{"compound": "YRu2Ge2", "space_group": "I4/mmm", "system": "neutral Ru vacancy, Ru-rich", "method": "r2SCAN", "formation energy [eV]": 1.45}
{"compound": "Cs5U2S4ICl8", "space_group": "Immm", "system": "V_Cs⁰, 2a site (0, 0, 0), Cs-rich conditions", "method": "r2SCAN+rVV10", "formation energy [eV]": 3.99}
{"compound": "Ba5Ga5Sn", "space_group": "P-6m2", "system": "V_Ba⁰, Wyckoff position 2i (2/3, 1/3, 0.21), Ba-rich conditions", "method": "r2SCAN", "formation energy [eV]": 1.05}
{"compound": "tetraindium triselenide", "space_group": "Pnnm", "system": "V_Se⁰, 4g position, fractional coordinates 0.34, 0.42, 0, Se-rich chemical potential", "method": "r2SCAN+rVV10", "formation energy [eV]": 2.25}
{"compound": "Sr5Nb4O15", "space_group": "P-3c1", "system": "neutral Sr vacancy, site 4d at 1/3 2/3 0.03, Sr-rich", "method": "r2SCAN", "formation energy [eV]": 9.44}
{"compound": "La4NS3Cl3", "space_group": "P63mc", "system": "neutral S vacancy, S-rich", "method": "r2SCAN", "formation energy [eV]": 4.68}
{"compound": "Zn4B6O13", "space_group": "I-43m", "system": "V_Zn⁰, Zn-rich", "method": "r2SCAN", "formation energy [eV]": 6.72}
{"compound": "BaY2S4", "space_group": "Pnma", "system": "V_S⁰, 4c site (0.48, 0.25, 0.28), under S-rich conditions", "method": "r2SCAN+rVV10", "formation energy [eV]": 4.81}
{"compound": "NaCuO", "space_group": "I4/mmm", "system": "V_Cu⁰, Cu-rich", "method": "r2SCAN", "formation energy [eV]": 1.53}
{"compound": "ZnGaAlO4", "space_group": "Imma", "system": "V_Ga⁰, Ga-rich", "method": "r2SCAN", "formation energy [eV]": 9.67}
{"compound": "Mg2Rh5AlB2", "space_group": "P4/mbm", "system": "V_Al⁰, Al-rich", "method": "r2SCAN", "formation energy [eV]": 3.69}
{"compound": "ordered Ba1.5Sr0.5NF", "space_group": "Cm", "system": "V_Ba⁰, 2a site (0, 0, 0), Ba-rich conditions", "method": "r2SCAN", "formation energy [eV]": 2.88}
{"compound": "Ba3Si6O9N4", "space_group": "P3", "system": "neutral O vacancy, site 3d at 0.39 0.02 0.92, O-rich", "method": "r2SCAN", "formation energy [eV]": 5.87}
{"compound": "D022 VNi3", "system": "Vac_V⁰, V-rich", "method": "r2SCAN", "formation energy [eV]": 3.02}
{"compound": "LuMn4Al8", "space_group": "I4/mmm", "system": "V_Lu⁰, Lu-rich", "method": "r2SCAN", "formation energy [eV]": 3.70}
{"compound": "alpha-alumina", "system": "V_Al⁰, Al-rich", "method": "r2SCAN", "formation energy [eV]": 13.03}